Computed values

AlN in the zinc blende structure with calcium occupying 4.17% of the cation sites and oxygen 4.17% of the anion sites, zero pressure, one Al46Ca2N46O2 SQS
functional: DFT (LDA)
remark: not checked against measurements
a: 4.371 Å

regular network Si-O bond near the interface of a-SiO2 with an a-HfO2 overlayer, 1.3 Å into the amorphous SiO2 from interface 1, total charge 0, reaction: Si-O + a free H atom → Si• + H-O
functional: DFT-HSE06
remark: one path at one site in one model; the bonds that change differ from those named; an end point may not be fully relaxed; not checked against measurements
energy of the initial state relative to the neutral site alone and a free H atom: 0.14 eV